Simulation summary

[r2SCAN ΔSCF on r2SCAN+rVV10 geometries] (101) surface of α-cristobalite SiO2 with a single-silanol density of 4.9 nm⁻², C atom (in C8H13HfO; bonded to H, 2 C and Hf; one of 4 alike) of the adsorbed product of the step O-H* + Hf(MeCp)2Me(OMe) → O-Hf(MeCp)Me(OMe)* + MeCpH, adsorbed at a surface density of 0.61 × 10¹⁴ per cm² (remark: not checked against measurements; the product may have lower forms): core-level C 1s binding-energy shift (relative to C bonded to H, 2 C and Hf in gaseous Hf(MeCp)2Me(OMe), a mean over 4 such atoms) = 0.29 eV, initial-state part of the C 1s shift (relative to C bonded to H, 2 C and Hf in gaseous Hf(MeCp)2Me(OMe), a mean over 4 such atoms) = 0.72 eV, final-state (screening) part of the C 1s shift (relative to C bonded to H, 2 C and Hf in gaseous Hf(MeCp)2Me(OMe), a mean over 4 such atoms) = -0.43 eV